{"compound": "L10 PdPt", "method": "DFT (PBE)", "ρλ figure of merit for basal-plane transport [10⁻¹⁶ Ω m²]": 4.208, "ρλ along the c-axis [10⁻¹⁶ Ω m²]": 4.457}